DFT results

1. BaCoO2 [#63]: DFT-PBEsol magnetization M 0.3 μB/atom
2. AuCrS2 [#166]: mBEEF magnetization M 0.0 μB/atom
3. Co4N (tetracobalt nitride) [#221], (001) in-plane biaxial strain of +1.6%: DFT-r2SCAN magnetization M 1.4 μB/atom
4. FeRhCoSi [F-43m], +2% uniaxial strain along [001]: DFT-HSE06 magnetization M 1.5 μB/atom
5. Mo3Rh2Co [#187], at a pressure of 4 GPa: PBEsol+SOC magnetization M 0.0 μB/atom
6. Nb3CrC4 [Pm-3m], +2% biaxial strain in the (001) plane: DFT-r2SCAN magnetization M 0.3 μB/atom
7. Ba2Fe2OSe2F2 [I4/mmm]: DFT-PBEsol magnetization M 0.9 μB/atom
8. RuAlCl6 [#166], +2% [0001] uniaxial strain: r2SCAN+rVV10 (remark: not the ground state) magnetization M 0.0 μB/atom